First-principles data

1. intermetallic LuScIn in P4/nmm, constrained to the LaScIn lattice: GGA-PBEsol (remark: doubtful) ρ_ab (phonon-limited, 300 K) 191.9 μΩ cm, c-axis ρ_e-ph at 300 K 229.0 μΩ cm, electron-phonon coupling constant λ 1.285, electron mean free path at 300 K 1.246 nm
2. potassium gallium tin sulfide KGaSnS4 in I-4, +0.75% (001) biaxial strain: GGA-PBEsol volume 28.0 A^3/atom